* ordered Zn0.5Cd0.5Sc2O4 in R3m, No. 160: MACE-MPA-0 (machine-learned potential) (remark: doubtful: the cell and its end members may not have kept one structure) excess enthalpy over a mechanical mixture of R3m CdSc2O4 and R3m ZnSc2O4 31.95 meV per atom